First-principles data

## Co3GeSi (Cmcm), spins alternating (100) planes
DFT (PBEsol) results
net magnetic moment μ: 0.00 μB per atom

## MnPdNiGa (I-4m2), +1% biaxial strain in the (001) plane
SCAN results
net magnetic moment μ: 1.10 μB per atom